Task: estimate the LAK result for a neutral Ge-on-Ni antisite (Ge_Ni) in NiGe2 (space group Fm-3m) (Ni-rich limit, 24-atom supercell) (remark: doubtful: it includes the strain energy of another functional's geometry).
Answer: E_form 2.92 eV

Task: estimate the HSE06 result for Ir substituting for Al in Ti3Al (space group P63/mmc) (1 in 6).
Answer: calculated E_gap (HOMO-LUMO) 0.000 eV

Q: What does r²SCAN give for a (11-20) slab of RbLaS2 (space group R-3m) (slab thickness = 6.4 Å)?
A: The calculated direct band gap is 2.309 eV.

Q: What does AM05 give for a neutral Y-on-Sc antisite (site 3 of 5) in Y3Sc5N8 (space group Pm) (32-atom cell, from the pure elements) (remark: doubtful: it includes the strain energy of another functional's geometry)?
A: The E_form is 0.44 eV.

Q: What does vdW-DF3-opt1 give for a (010) slab of Sc2RhGeSi (space group C2/m) (slab thickness = 8.0 Å)?
A: The density of states within about 0.2 eV of the Fermi energy is 0.876 states/eV per atom.

Q: What does HSE03 give for Li substituting for Al (site 1 of 3) in TiAl2 (space group Cmmm) (1 in 24)?
A: The density of states within about 0.4 eV of the Fermi energy is 0.407 states/eV per atom.

Task: estimate the mBJ result for δ-LiAlO2.
Answer: calculated largest energy gap near the Fermi level 7.941 eV and calculated E_gap (HOMO-LUMO) 7.941 eV

Task: estimate the PBEsol+DMFT result for Ta4Nb3 (space group P6/mmm).
Answer: largest screened d-shell local moment in the paramagnetic phase 0.057 Bohr magnetons, max. d-shell μ_inst 1.721 Bohr magnetons and effective mass enhancement 1.030

Q: What does r²SCAN give for Si replacing In (Si_In) in wolframite InNbO4 (1-in-4 replacement)?
A: The ΔE_sub is 0.21 eV.

Q: What does LDA give for Nb replacing Ti (Nb_Ti) (14-fold site) in ordered TiPtCuIn0.5Al0.5 (space group P-4m2) (1-in-8 replacement)?
A: The density of states within about 0.4 eV of the Fermi energy is 0.406 states/eV per atom.

Task: estimate the HSE06 result for P replacing N (P_N) in FeRhCo2N (space group P2/m) (1-in-6 replacement) (remark: doubtful: it includes the strain energy of another functional's geometry).
Answer: ΔE_sub 0.93 eV

Q: What does r²SCAN give for a (110) slab of Mn2FeGa (space group F-43m) (slab thickness = 6.0 Å) (remark: doubtful: it includes the strain energy of another functional's geometry)?
A: The surface energy σ is 1.77 J/m^2.

Q: What does HISS give for a (10-10) slab of Sr2Au3Ga6 (space group P-62m) (slab thickness = 20.3 Å)?
A: The calculated band gap Eg is 0.00 eV.

Q: What does HSE06 give for the (11-20) surface of MgYCuP2 (space group P3m1) (4.0 Å film)?
A: The surface energy σ is 0.96 J/m^2.

Q: What does HSE06 give for the (110) surface of PdTl2F6 (space group Fm-3m) (9.0 Å film)?
A: The ionization potential (IP) is 8.47 eV.

Task: estimate the MACE-MPA-0 (machine-learned potential) result for Ag3Bi3ZrS8 (space group R-3m).
Answer: elastic constant C44 5.14 GPa, Voigt-Reuss-Hill Poisson ratio ν_VRH 0.388, longitudinal wave velocity of the polycrystalline aggregate 3.283 km/s, S-wave velocity of the polycrystalline material 1.407 km/s and Debye temperature (elastic) 164.8 K

Task: estimate the rVV10 result for a sheet of ZrTeSe4 (space group C2/m) (1 layer).
Answer: cleaving energy 0.39 J/m^2

Q: What does r2SCAN+rVV10 give for a neutral vacant Rh site (Va_Rh) (next to 4 Ni and 8 Rh) in Rh4Ni (space group I4/mmm) (Rh-rich limit, 25-atom supercell)?
A: The E_form is 1.89 eV.

Q: What does BEEF-vdW give for the (100) surface of BaAl2Te4 (space group P4/nbm) (12.7 Å film)?
A: The ionization potential (IP) is 5.69 eV.

Q: What does HSE06 give for In substituting for Ge in GeO2 (space group Pnma) (1 in 8) (remark: doubtful: it includes the strain energy of another functional's geometry)?
A: The ΔE_sub is 3.71 eV.

Q: What does PBEsol give for TiRhAs (space group F-43m)?
A: The CBM effective mass is 0.59 m_e.

Q: What does HSEsol+SOC give for a (010) slab of Cs3IrF6 (space group C2/m) (slab thickness = 9.6 Å)?
A: The electron affinity is 1.46 eV.

Q: What does r2SCAN+D3(BJ) give for a (110) slab of Y4Ag3Zn (space group P4/mmm) (slab thickness = 10.1 Å)?
A: The WF is 3.39 eV.

Q: What does r2SCAN+rVV10 give for a neutral Ge-on-Bi antisite in La6GeBi2Te3 (space group C2/m) (36-atom cell, from the pure elements) (remark: doubtful: it includes the strain energy of another functional's geometry)?
A: The E_form is 0.40 eV.